DFT results

Q: What does DD-RSH-CAM give for the C_Te defect in α-As2Te3 (C2/m) (at the 4i position with 3 As nearest neighbours at 2.80 Å on average) (remark: this charge state isn't settled)?
A: The d_NN(C–As) at q = +4 is 1.90 Å, the off-center distance of the C dopant, charge state +4 is 4.62 Å, the d_NN(C–As) at q = +2 is 1.85 Å, the off-center distance of the C dopant, charge state +2 is 2.28 Å, the d_NN(C–As) at q = 0 is 1.84 Å and the off-center distance of the C dopant, charge state 0 is 2.08 Å.